DFT results

zinc blende GeSi (F-43m, #216), Ge vacancy, spin-1/2 center in the ordered alloy, -1 charge state, symmetry close to Cs by DFT-HSE06 (remark: a lower, rearranged state exists; the state is in doubt; the ground state is unsure) -> total spin population on the Ge atoms 0.29 electrons, total spin population on the Si atoms 0.71 electrons